With r2SCAN meta-GGA, we obtain for Ni3Sn-type UPt3(0001) (5.0 Å thin film) (remark: doubtful) a surface formation energy of 1.51 J/m². With HSE06 hybrid DFT, we obtain for V_Ni^{0} in tetragonal MoRu2Ni (space group P4/mmm) (32-atom simulation cell, with respect to the elemental phases) (remark: doubtful: it includes the strain energy of another functional's geometry) an E_form of 3.17 eV. With rVV10, we obtain for trigonal IrSF (space group P3m1) an elastic stiffness c13 of 32.46 GPa, an elastic stiffness c33 of 49.84 GPa, an elastic stiffness c44 of 20.08 GPa and a VRH Poisson's ratio of 0.263. With r2SCAN meta-GGA, we obtain for Bi substituting for Te (site 1 of 2) in CsLaTe2 (space group R3m) (1 in 14) a total magnetic moment per cell of 1 Bohr magnetons and a highest spin magnetic moment among all atomic sites of 0.482 Bohr magnetons. Calculations on Mn_Li (6-fold site) in rhombohedral Li4HgP2 (space group R-3m) (1 in every 16 substituted) with DFT (PBEsol) yield a total magnetic moment per cell of 3.982 Bohr magnetons and a highest spin magnetic moment among all atomic sites of 3.565 Bohr magnetons. Calculations on N_O (site 1 of 4) in monazite-type LaCrO4 (1 in every 16 substituted) with HSE06 hybrid DFT (remark: doubtful) yield a calculated largest E_g near the Fermi energy of 2.303 eV. With r²SCAN+D3(BJ), we obtain for tetragonal Ti3CuZn2(110) (space group P4/mmm) (5.9 Å thin film) a surface formation energy of 2.25 J/m². Calculations on V_Li^{0} in argyrodite Li6PO5Cl (52-atom simulation cell, with respect to the elemental phases) with r2SCAN meta-GGA yield an E_form of 4.70 eV.